Calculated properties

Formula; Symmetry; Case; Theory; Result; expt.
La3AlO; Pm-3m, No. 221; -; r²SCAN; E_f -1.5 eV per atom; -
ordered Si0.5Sn0.5; P3m1, No. 156; -; r²SCAN; volume 27 Å3/atom; -
Ti3Fe2Ga3; P-62m, No. 189; -; r²SCAN; volume 14 Å3/atom; -
La4CuIn3; Pmm2, No. 25; +1% [010] uniaxial strain, lateral dimensions fixed; r²SCAN; "average nearest-neighbor distance 2.997 Å; shortest La–neighbor distance in the first coordination shell 3.030 Å; d_max from La to its first coordination shell 4.010 Å"; -
MgBaSi; P4/nmm, No. 129; -; LDA; E_f 0.2 eV per atom; -
alpha-BFO; -; (10-10)-plane biaxial strain: +2%; DSH; magnetic moment per atom 0.0 Bohr magnetons per atom; BiFeO3 (perovskite): saturation moment per atom = 0.01 μB (in a saturating field, 5 K, weak ferromagnetism of canted antiferromagnet, epitaxial film, SQUID magnetometry)
La3BiS3; C2/m, No. 12; -; HSE06; lowest optical phonon frequency at Γ (imaginary shown as negative) 30.45 cm-1; -
Cd2SeTe; P4/mmm; -; LDA; "DOS within ~0.2 eV of EF 0.377 states/eV per atom; mean magnitude of the group velocity on the Fermi surface 5.116 10⁵ m/s"; -